DFT results

nitrogen dangling bond with two Ga neighbours and one Al neighbour plus an added F atom, near the interface of Si3N4 grown on the polar faces of Al0.25Ga0.75N, 1.1 Å into the Al0.25Ga0.75N from interface 2, the N face, (000-1), of Al0.25Ga0.75N against Si3N4 / r²SCAN (remark: one site in one model; the site was built around H, so may be tight; a lower structure may be missing; the passivant doesn't stay bonded at the defect; the defect moves or rebonds away from this site; its depth differs with its charge; not checked against measurements) / F trapping energy relative to the F interstitial 6.0 Å into Al0.25Ga0.75N (positive = bound), EF at the gap center of Al0.25Ga0.75N: 1.76 eV / E_bind(F) w.r.t. F_i 6.0 Å into Al0.25Ga0.75N, positive if bound, EF at CBM(Al0.25Ga0.75N): 1.51 eV